DFT results

Calculations on SiGe in Pmm2 (under biaxial strain of -1.5% in the (001) plane) with DFT (LDA) yield a distance from Ge to its farthest first-shell neighbor of 2.415 Å and a strain along the (001) plane normal of 1.205 %.
Calculations on Ge3Si3N8 in Pm (under biaxial strain of +1.5% in the (100) plane) with DFT-PBEsol yield a distance from Ge to its farthest first-shell neighbor of 1.880 Å and a strain along the (100) plane normal of -1.191 %.
Calculations on Ni2GeSi in Pmn21 (+1% uniaxial strain along [010]) with DFT-PBEsol yield a distance from Ge to its farthest first-shell neighbor of 2.751 Å and a mean ε_trans of -0.351 %.